When Tl2Zn3F8 [C2/m] is calculated with DFT (r2SCAN), the bulk elastic modulus is 40 GPa. When the (31-3) surface of Fe2Pd5Pt2 [Cm] is calculated with DFT (r2SCAN), the surface energy γ is 1.65 J/m². We ran DFT (r2SCAN) on corundum-type Mg4Ta2O9 and found that its theoretical minimum direct band gap is 4.85 eV. We ran DFT (r2SCAN) on V2Ni4Cu3 [C2/m] and found that its volume per atom is 11.2 Å^3/atom. When the (010) surface of CaLaNiTaO6 [Pc] (against: GaAs) is calculated with r2SCAN+U (remark: about 0.4 eV more on a face of like energy), the IE (semilocal DFT) is 6.41 eV and the E_vac − E_CBM (semilocal DFT) is 2.35 eV. We ran hybrid DFT (HSE06) on Rb3Ca2Cl7 [I4/mmm] and found that its theoretical band gap is 6.33 eV. When the (01-14) surface of Ca2SnTe3 [P-3m1] is calculated with r2SCAN+rVV10, the surface energy γ is 0.42 J/m². When the (100) surface of FeCoSi2 [P21] is calculated with DFT (r2SCAN), the workfunction is 4.63 eV. When the (112) surface of CdZnSiO4 [Pnma] is calculated with DFT (r2SCAN), the surface energy γ is 1.08 J/m². When Li2Mg22N7F25 [Amm2] is calculated with r2SCAN+rVV10, the E_form is -2.90 eV per atom. When LiBeNbO3 [P3m1] is calculated with DFT (r2SCAN), the magnetization M is 0.00 μB/atom. We ran DFT (r2SCAN) on Ca3Gd9Al13Si7O44N4 [C2] and found that its E_form is -3.24 eV per atom.